crystal	method	remark	work of separation [J/m²]	work of adhesion (at most twice the metal's surface energy) [J/m²]	contact angle [degrees]
Ru(0001)/wurtzite-type AlN(10−10) stack	r2SCAN+rVV10	this method failed its lab check	2.83	2.83	97